{"compound": "amorphous InGaZnO4", "system": "O atom (bonded to 1 In, 2 Ga and 1 Zn; 2.57 Å from the defect) at interstitial H (charge -1; as H on metal; nearest metals Zn at 1.6 Å, Zn at 1.7 Å, Ga at 2.5 Å, Ga at 2.8 Å and In at 3.5 Å)", "method": "LAK on r2SCAN geometries", "remark": "such values missed their lab check; a learned potential made the glass; usually not the lowest form at this charge; includes a lasting rearrangement of the glass", "quadrupole coupling C_Q of ¹⁷O [MHz]": 2.52}